| crystal | symmetry | system | theory | result |
|---|---|---|---|---|
| La4Pd2Zn2BC | I4/mmm, tetragonal | +2.4% uniaxial strain along [100] | optB88-vdW | calculated electronic band gap 0.00 eV |
| ZrAuCu4 | F-43m, cubic | - | r2SCAN meta-GGA | electron-phonon mass enhancement parameter λ 0.568; electron MFP at 300 K 3.472 nm |
| CaAl2Se3S | Ccc2 | - | GGA-PBEsol | directional harmonic mean hole mass ⟨1/mh*⟩⁻¹ 0.621 m_e; GH 20.11 GPa; E_VRH 51.42 GPa; highest Γ-point phonon frequency of the simulation cell 471.1 cm^-1; mixing enthalpy with respect to Cccm CaAl2Se4 and Cccm CaAl2S4 7.878 meV atom⁻¹; VRH Poisson's ratio 0.278 |
| AlBN2 | R3m | at 4.5 GPa | B1WC | calculated electronic band gap 4.40 eV |
| SiGe7 | I-42m | - | r2SCAN meta-GGA | E_form 0.00 eV per atom |
| HfVW2 | F-43m, cubic | - | r2SCAN meta-GGA | D(E) averaged from about 0.2 eV below to about 0.2 eV above EF 1.192 states/eV per atom; ⟨vF⟩ 4.781 10⁵ m/s; isotropically averaged Drude plasma energy 7.238 eV; ρ × λ (directional average) 5.213 10⁻¹⁶ Ω m² |
| LaLuV2O8 | I-4m2, tetragonal | on the lattice of LuInV2O8 | HISS | calculated direct band gap 5.587 eV |
| TiNbPd2 | P4/mmm, tetragonal | - | MACE-MPA-0 (machine-learned potential) | bulk elastic modulus 170 GPa |